Calculated properties

amorphous oxide of In and Ga in the atomic ratio 1:1, O atom (bonded to 1 In and 2 Ga at 1.83 to 2.07 Å), defect-free quenched configuration #7 by r2SCAN with semicore states (remark: such values missed their lab check; a learned potential made the glass) -> C_Q (e²qQ/h) of ¹⁷O 5.57 MHz
HCOO* on CO-precovered Mo(110), 10.7 CO nm⁻², cell cross-section 1.12 nm^2 by rev-vdW-DF2 (remark: this method missed its lab check on clean surfaces) -> E<sub>f</sub> [H<sub>2</sub>O(g)/CH<sub>4</sub>(g)/H<sub>2</sub>(g) reference] 0.88 eV, weakening of adsorption relative to the clean surface (positive if weaker) 1.03 eV
thermal ALD cycle Ir(CH<sub>2</sub>CHCH<sub>2</sub>)<sub>3</sub>/purge/O<sub>3</sub>/purge/H<sub>2</sub>/purge for Ir growth on Ir(100), doses: 10 Pa for 2 s then 100 Pa for 10 s then 100 Pa for 10 s, with 5 s purges by a mean-field microkinetic model on r2SCAN+rVV10//rev-vdW-DF2 (worse than guessing on published processes) (remark: this model missed its lab check; the model has no sink for the precursor's carbon, so any that stays limits growth; near this end, the cycles swing, perhaps falsely, and their mean is taken) -> low-temperature edge of the ALD window for temperatures scanned from 50 to 400 °C 100 °C
surface reaction SiHCl<sub>3</sub>_ads → SiCl<sub>3</sub>_ads + H_ads on single-crystal Cu(111) by r2SCAN+rVV10//rev-vdW-DF2 (remark: not checked against measurements) -> surface reaction energy ΔE, each adsorbate in its own cell -0.78 eV